Computed values

Sr4Al5Ga (Amm2) / BLYP (remark: doubtful: it includes the strain energy of another functional's geometry) / energy of mixing from Sr2Ga3 and Sr2Al3 in the Cmcm structure -8.583 meV/atom
Sr₄AlGa₅ (Amm2) / r2SCAN (remark: doubtful: the cell and its end members may not have kept one structure) / energy of mixing from Sr2Ga3 and Sr2Al3 in the Cmcm structure -8.620 meV/atom